First-principles data

| Compound | System | Theory | Remark | Result |
|---|---|---|---|---|
| Ga-Zn-O in the amorphous phase (Ga:Zn at. ratio 2:1) | Ga atom (bonded to 4 O; 3.34 Å from the defect) at an O vacancy holding two H (charge 0; as two H on metals; the missing O was bonded to 2 Ga and 2 Zn; nearest metals Zn at 1.7 Å, Ga at 2.0 Å, Ga at 2.2 Å, Zn at 2.4 Å and Zn at 3.5 Å) | HSE06 on r2SCAN geometries | such values missed their lab check; a learned potential made the glass | quadrupole coupling C_Q of ⁷¹Ga 25.9 MHz |
| Ga-Zn-O in the amorphous phase (Ga:Zn at. ratio 5:1) | Ga atom (bonded to 5 O; 3.79 Å from the defect) at interstitial H (charge +1; as a hydroxyl; nearest metals Ga at 2.4 Å, Zn at 2.6 Å, Ga at 2.6 Å, Zn at 3.1 Å and Ga at 3.1 Å) | r2SCAN | such values missed their lab check; a learned potential made the glass; includes a lasting rearrangement of the glass | quadrupole coupling C_Q of ⁷¹Ga 7.1 MHz; field-gradient asymmetry η 0.04 |